compound, space group, theory, electronic specific heat coefficient γ calculated with r2SCAN [mJ/(mol K²)]
Cu₅HgSn₂Te₄Se₄, P2, r²SCAN with the coupling to phonons, 15.67
NiGaSi, F-43m, r²SCAN with the coupling to phonons, 3.03
Ca₃YTe₄, P4/mmm, r²SCAN with the coupling to phonons, 5.95
Zr2Nb4In, P4/nmm, r²SCAN with the coupling to phonons, 38.41
LaThRu₂As₂O₂, P4mm, r²SCAN with the coupling to phonons, 4.96
MgAg₄, I4/m, r²SCAN with the coupling to phonons, 3.80
Th₅Sn₃B, P6₃/mcm, r²SCAN with the coupling to phonons, 28.46
ZrMoGe₄, P4/mmm, r²SCAN with the coupling to phonons, 6.57
MgZnGa, P6₃mc, r²SCAN with the coupling to phonons, 3.43
Ti₇N₆, R-3, r²SCAN with the coupling to phonons, 14.53
SiC2, P42/mmc, r²SCAN with the coupling to phonons, 0.86
ScPd₂Si, Cmcm, r²SCAN with the coupling to phonons, 4.82
Sc₄Zr₃NbN₈, I4/mmm, r²SCAN with the coupling to phonons, 14.74
PbTb₅Te₅, C2/m, r²SCAN with the coupling to phonons, 6.81
ScTi₄ZnB₄N, Pmmm, r²SCAN with the coupling to phonons, 10.46
Ti₈C₂N, C2/m, r²SCAN with the coupling to phonons, 22.99